DFT results

crystal; method; remark; φBp [eV]
crystalline Hf3Ti on amorphous Al2O3 with 2 O/nm² between them; r2SCAN with HSE06 band edges; "a learned potential made the glass; doubtful"; 4.772